Computed values

r2SCAN meta-GGA run on CoHo6Te2 [Amm2] finished: density = 9.30 g cm⁻³, energy relative to the most stable decomposition products = 18 meV per atom, D(EF) = 0.78 per eV per atom
G0W0 from r²SCAN (with r²SCAN's spin-orbit coupling added) run on AgZn2AlTe4 [I-42m] finished: calculated min. direct gap (G0W0, incl. SOC) = 2.12 eV, calculated G₀W₀+SOC gap difference Eg(direct) − Eg(fundamental) = 0.00 eV
r²SCAN+U run on AlWO4 [C2/m], (20-1) surface finished: surface energy = 0.98 J/m²
r²SCAN+rVV10 run on CuGdSe3Sr [Pnma] finished: V/N = 24.5 Å^3/atom
r2SCAN meta-GGA run on Sc2Si4Ti3 [Pnma], (010) surface plane, slab: large finished: r²SCAN adsorption energy of H = -0.78 eV
HSE06 hybrid DFT run on GeN4PbZn2 [Pmn2_1] finished: calculated direct band gap = 1.02 eV
RPBE run on FeCo3Al2 [P4/mmm] (remark: on (110)) finished: RPBE electric double-layer capacitance = 18.7 μF/cm², PZC (RPBE) = -0.10 V
r2SCAN meta-GGA run on Ag2BeSiS4 [I-42m] finished: V/N = 19.1 Å^3/atom
r2SCAN meta-GGA run on G-phase Co16Hf6Si7 finished: maximum local magnetic moment = 1.13 μ_B, saturation magnetization = 0.00 T, abs((N_↑ − N_↓)/(N_↑ + N_↓)) at EF = 0.00 %, energy by which FM order is favored over the best competing order = -25 meV per magnetic atom
HSE06 hybrid DFT run on SbSc3Te3 [I4_132] finished: calculated Eg = 0.00 eV
r2SCAN meta-GGA run on ordered YMg0.75Zn0.25 [P4/mmm] (remark: the magnetic order is undecided) finished: maximum local magnetic moment = 0.12 μ_B, saturation magnetization = 0.02 T, abs((N_↑ − N_↓)/(N_↑ + N_↓)) at EF = 5 %
r2SCAN meta-GGA run on MnIr2 [Cm] finished: formation energy per atom = -0.28 eV per atom
r²SCANh run on Bi24Ga7O48Y [Cm] finished: total magnetic moment per atom = 0.00 μB/atom
r2SCAN meta-GGA run on pseudowollastonite-type BaGeO3 finished: Debye-averaged speed of sound = 2.81 km/s, highest acoustic velocity v_max over all propagation directions = 5.28 km/s, minimum sound velocity over all directions = 2.21 km/s, polycrystalline acoustic impedance = 22.0 MRayl, amorphous limit of the lattice thermal conductivity at 300 K from the Cahill model = 0.72 W/(m K)
HSE06, as a correction to r²SCAN+rVV10 run on KTb2CuS4 [Cmcm], (130) surface (remark: 4f levels left out) finished: HSE06 ionization potential = 4.91 eV, HSE06 electron affinity of the most stable surface = 3.06 eV
r2SCAN meta-GGA run on CuGe4Zr2 [Cmcm], (041) surface plane finished: surface energy = 1.45 J/m²
r2SCAN meta-GGA run on Hf4LiN5 [Immm] finished: formation energy per atom = -1.83 eV per atom
HSE06 hybrid DFT run on Ca16F7N8P [P-1] finished: density = 2.94 g cm⁻³, energy relative to the most stable decomposition products = 122 meV per atom
r²SCAN+rVV10, against HSE06's band edges run on V2O5 [C2/m], Hf on V's site finished: donor level below the CBM = 1.70 eV, EA − EV = 1.54 eV, trap depth of the deepest defect level, relative to the nearest band edge = 1.54 eV, defect emission peak energy = 0.66 eV, classical capture barrier = 0.12 eV
r2SCAN meta-GGA run on Al3Ir2Li3 [R3m] finished: density = 7.54 g cm⁻³, energy relative to the most stable decomposition products = -2 meV per atom, cohesive energy Ec = 4.38 eV per atom, D(EF) = 0.31 per eV per atom
r2SCAN meta-GGA run on Sn4Y5 [Pnma], (100) surface plane finished: work function = 3.52 eV
r2SCAN meta-GGA run on HoNd3O14Zr4 [R-3m] finished: shear elastic modulus = 95 GPa, tensile modulus = 242 GPa
r2SCAN meta-GGA run on CsCu3S2 [C2/m], (310) surface finished: surface energy = 0.28 J/m²
r2SCAN meta-GGA run on monoclinic double perovskite NbO6SmSr2 finished: shear elastic modulus = 71 GPa, tensile modulus = 183 GPa